Simulation summary

compound & space group & case & method & result \\
\hline
Pb4S3Se & P21/m & (010) surface, 4.2 Å film & HISS+SOC & electron affinity 3.34 eV \\
HfZrC & #156 & - & DFT-PBEsol & bulk modulus K 132 GPa \\
RuRhFe2P4 & #6 & - & DFT-PBEsol & mean separation ⟨d⟩ between iron and its 10 closest neighbors 2.463 Å \\
Ti4Ru2NiPtBi4 & #82 & - & DFT-r2SCAN & effective mass of electrons 1.11 m_0 \\